[HSE06] CuAu-ordered GaAlAs2 in P-4m2, Ti on Ga's site, an ordered alloy (remark: this method missed its lab check on levels): zero-phonon line for electron capture in charge state +1 = 1.39 eV, lattice relaxation energy for electron capture by the +1 charge state = 0.15 eV, mean phonon energy ħω for electron capture at q = +1 = 32 meV, lower bound on the HR factor for electron capture at charge +1 = 4.6, classical CC-diagram barrier to nonradiative electron trapping by a defect of charge +1 = 2.57 eV, vertical emission energy for radiative electron capture by the +1 state = 1.24 eV
[detailed balance with unit sticking on r2SCAN+rVV10//rev-vdW-DF2] CH2CCH2 adsorbed on the Cu(111) surface (remark: the same calculation in rev-vdW-DF2 missed its lab check on binding energies): desorption rate constant at 200 °C, log10(k/s⁻¹) = 6.8, desorption rate constant at 300 °C, log10(k/s⁻¹) = 8.5, desorption rate constant at 400 °C, log10(k/s⁻¹) = 9.7
[optB88-vdW//rev-vdW-DF2] Ti(CH3)Cl3* → TiCl3* + CH3* reaction on aluminum-terminated γ-TiAl(110) (remark: this method puts whole depositions too far uphill): reaction energy relative to isolated adsorbed species, without coadsorbate interactions = 0.41 eV
[PBE0-D3(BJ)] gaseous GeMe3(Me-amd), Me-amd: N,N'-dimethylacetamidinato: minimum Ge-C distance from the central atom to a ligand = 1.942 angstrom, longest Ge-C bond length, centre to ligand = 1.956 angstrom, minimum Ge-N distance from the central atom to a ligand = 1.885 angstrom, longest Ge-N bond length, centre to ligand = 2.808 angstrom, intrinsic atomic orbital partial charge on the central germanium = 1.12 e, net Bader charge on the Ge center = 1.77 e